Computed values

Q: What does r2SCAN give for IrCr$_2$B$_2$ (space group Cmcm)?
A: The closest B–B contact distance is 1.77 Å, the shortest Ir–B distance is 2.12 Å and the shortest Cr–B distance is 2.18 Å.

Q: What does r2SCAN give for Zn$_2$Co$_3$Ge$_2$ (space group R-3m)?
A: The shortest Co–Ge distance is 2.31 Å and the shortest Co–Zn distance is 2.50 Å.

Task: estimate the r2SCAN result for Hf$_4$CS$_5$ (space group C2/m).
Answer: shortest Hf–C distance 2.31 Å and shortest Hf–S distance 2.49 Å

Task: estimate the r2SCAN result for PdBiBa$_2$O$_6$ (space group C2/m).
Answer: shortest Pd–O distance 1.96 Å, shortest Bi–O distance 2.05 Å and shortest Ba–O distance 2.63 Å

Q: What does r2SCAN give for GaCa$_2$SbO$_6$ (space group P2$_1$/c)?
A: The shortest Sb–O distance is 1.98 Å, the shortest Ga–O distance is 1.99 Å and the shortest Ca–O distance is 2.33 Å.

Q: What does r2SCAN+rVV10 give for Zr$_4$InTe$_8$ (space group R-3m)?
A: The shortest Zr–Te distance is 2.90 Å and the shortest In–Te distance is 3.10 Å.

Task: estimate the r2SCAN result for Ga$_2$RhZr (space group Cmcm).
Answer: shortest Rh–Ga distance 2.52 Å and shortest Zr–Rh distance 2.76 Å

Q: What does r2SCAN give for Cu$_2$CeK$_2$S$_4$ (space group C2/m)?
A: The shortest Cu–S distance is 2.31 Å, the shortest Ce–S distance is 2.74 Å and the shortest K–S distance is 3.20 Å.

Task: estimate the r2SCAN+U result for NiZnF$_5$ (space group P2$_1$/c).
Answer: shortest Ni–F distance 1.77 Å and shortest Zn–F distance 1.95 Å

Task: estimate the r2SCAN+rVV10 result for C$_{20}$H$_{30}$Cl$_2$MnN$_8$O$_4$ (space group P-1).
Answer: shortest N–H distance 1.04 Å, shortest C–H distance 1.07 Å, shortest O–N distance 1.27 Å, shortest C–N distance 1.32 Å, closest C–C contact distance 1.38 Å and shortest H–Cl distance 2.06 Å

Task: estimate the r2SCAN+rVV10 result for SrAg2SnSe2S2 (space group C2).
Answer: shortest Sn–S distance 2.40 Å, shortest Ag–S distance 2.53 Å, shortest Sn–Se distance 2.53 Å, shortest Ag–Se distance 2.55 Å and shortest Sr–S distance 3.20 Å

Task: estimate the r2SCAN+U result for BaEu2NiO5 (space group Immm).
Answer: shortest Ni–O distance 1.90 Å, shortest Eu–O distance 2.33 Å and shortest Ba–O distance 2.93 Å

Task: estimate the r2SCAN result for bct Sn (space group I4/mmm).
Answer: closest Sn–Sn contact distance 3.31 Å

Task: estimate the r2SCAN result for Ga$_6$AuRu$_5$ (space group Immm).
Answer: shortest Ru–Ga distance 2.54 Å and shortest Au–Ga distance 2.70 Å

Task: estimate the r2SCAN+rVV10 result for MgIBr (space group P2$_1$/m).
Answer: shortest Mg–Br distance 2.68 Å and shortest Mg–I distance 2.90 Å

Q: What does r2SCAN give for InZnLa$_3$ (space group Cmcm)?
A: The shortest La–Zn distance is 3.27 Å and the shortest La–In distance is 3.32 Å.

Q: What does r2SCAN+U give for CoNiMgF$_6$ (space group P-31c)?
A: The shortest Mg–F distance is 1.98 Å, the shortest Ni–F distance is 2.03 Å and the shortest Co–F distance is 2.04 Å.

Q: What does r2SCAN give for AuCa$_2$LiN$_2$ (space group P4$_2$/mnm)?
A: The shortest Li–N distance is 1.81 Å, the shortest Au–N distance is 2.04 Å and the shortest Ca–N distance is 2.53 Å.

Q: What does r2SCAN+rVV10 give for Cu3BrCl3 (space group P63/m)?
A: The shortest Cu–Cl distance is 2.25 Å and the shortest Cu–Br distance is 2.40 Å.

Q: What does r2SCAN give for InLa$_2$Si (space group Amm2)?
A: The closest Si–Si contact distance is 2.51 Å, the closest In–In contact distance is 2.84 Å, the shortest La–Si distance is 3.17 Å and the shortest La–In distance is 3.26 Å.

Q: What does r2SCAN+U+rVV10 give for NpCuKCl$_6$ (space group P-31c)?
A: The shortest Cu–Cl distance is 2.54 Å, the shortest Np–Cl distance is 2.62 Å and the shortest K–Cl distance is 3.07 Å.

Q: What does r2SCAN give for margarosanite (PbCa$_2$Si$_3$O$_9$)?
A: The shortest Si–O distance is 1.60 Å, the shortest Ca–O distance is 2.30 Å and the shortest Pb–O distance is 2.30 Å.

Q: What does r2SCAN give for NaEuGdH₆ (space group P3, #143)?
A: The shortest Gd–H distance is 2.25 Å, the shortest Na–H distance is 2.31 Å and the shortest Eu–H distance is 2.39 Å.

Q: What does r2SCAN give for Pd$_3$MgCa$_2$ (space group R-3m)?
A: The shortest Mg–Pd distance is 2.66 Å and the shortest Ca–Pd distance is 3.06 Å.